First-principles data

DFT (r2SCAN) gives Al on Si's site next to B on Si's site in 3C-SiC [F-43m] (3C polytype, charge -1, Cs symmetry, atom: the defect's B, with 4 C as neighbours) an Einstein frequency along the stiffest axis (all other atoms fixed) of 639 cm^-1, an Einstein wavenumber along the intermediate principal axis (all other atoms fixed) of 622 cm^-1 and an Einstein wavenumber along the softest principal axis (all other atoms fixed) of 414 cm^-1.